Calculated properties

h-BN in P63/mmc, C on N's site next to C on N's site, at the measured lattice, charge +1, spin 1/2, about C2v symmetry, nucleus: B with 2 N at 1.42 to 1.44 Å and 1 C at 1.54 Å, 1.54 Å from the atom with the most spin, mean of 2 alike; r2SCAN on HSE06 geometries (remark: in a test radical the isotropic part was over 25% off the all-electron value); a_iso(¹¹B) -13.6 MHz; A_dip(¹¹B) (A∥ = A_iso + 2A_dip) 0.55 MHz